DFT results

| Compound | Symmetry | Theory | Remark | Result |
|---|---|---|---|---|
| trigonal Rb₃Ca₂MgCl₉ | No. 164 | r²SCAN with spin–orbit coupling | - | depth of the split-off band below the valence-band maximum 0.065 eV; spin-splitting energy ΔE (VB) 0.00 meV; α (VB spin splitting) 0.00 eV Å; spin-orbit-induced spin splitting in the conduction band 0.00 meV; spin-splitting coefficient α_CB 0.00 eV Å |
| cubic U₃Pd₃Sb₄ | No. 220 | r2SCAN | - | μ_Pd 0.00 μB; μ_Sb 0.00 μB |
| La4CoRu3Si4 | P-4m2 | r2SCAN | - | formation energy -0.78 eV per atom |
| cubic KCaCl₃ | - | r²SCAN+rVV10 | - | bulk modulus K 29 GPa |
| tetragonal VCoRhGe | No. 119 | r2SCAN | metallic, and in good metals electrons carry most of the heat | ratio of bulk modulus to shear modulus 2.99; longitudinal sound velocity v_L 5.77 km/s; transverse speed of sound 2.77 km/s; average speed of sound 3.12 km/s; Debye temperature (Θ_D) 398 K; glass limit of κ_lat 1.2 W/(m K) |
| Pt5Cu3 | Cmmm | r2SCAN | - | shortest Pt–Cu bond length 2.63 Å; nearest-neighbour Pt–Pt distance 2.70 Å |
| monoclinic Rb₂BaCaCl₆ | No. 14 | r²SCAN+rVV10 | - | electron effective mass m_e* at 10° from c 0.45 m_0; conduction-band effective mass normal to that direction 0.43 m_0 |
| triclinic SrLaMnSnO₆ | No. 1 | r²SCAN+U | - | ⟨V_Bader⟩(Sr) 15.7 Å^3; ⟨V_Bader⟩(La) 17.9 Å^3; ⟨V_Bader⟩(Mn) 7.8 Å^3; ⟨V_Bader⟩(Sn) 9.6 Å^3; ⟨V_Bader⟩(O) 12.9 Å^3 |